According to r2SCAN, YBiTe (No. 129) has a K$_0$ of 60 GPa. At the r2SCAN level, RhIrP (No. 131) shows a cell volume per atom of 14 A^3/atom. According to r2SCAN+U+rVV10, Ti2SnMo(PO4)6 (R3) has a theoretical bandgap of 2.3 eV. According to r2SCAN, a (110) slab of Ca$_2$LaReO$_4$(PO$_4$)$_2$ (No. 141) has a γ$_{surf}$ of 0.6 J/m². According to r2SCAN, a (0001) slab of CuZnTi$_4$N$_3$ (No. 156) has a γ$_{surf}$ of 1.4 J/m². According to r2SCAN+rVV10, In$_3$GaGeTe$_4$ (No. 205) has a theoretical bandgap of 0.9 eV. At the r2SCAN level, a (001) slab of SrRhO$_3$ (No. 62) shows a workfunction of 5.1 eV. At the HSE06 level, AgTaF$_8$ (No. 63) shows a theoretical smallest direct band-gap energy E$_g$,dir of 2.76 eV and a theoretical fundamental gap including spin–orbit effects of 2.77 eV.